First-principles data

MgZnSnO4 (magnesium zinc tin oxide) (P4122), (110) surface plane / r2SCAN / surface energy 1.36 J/m²
NiZnGa4 intermetallic (I4/mcm), (110) surface plane, nonmagnetic calculation / RPBE / surface energy 0.57 J/m²
USnTe4 (Imm2), (010) surface / r2SCAN+rVV10 / surface energy 0.37 J/m²
Fe3Ni6Ga intermetallic (P21/m), (101) surface plane / r2SCAN / surface energy 2.31 J/m²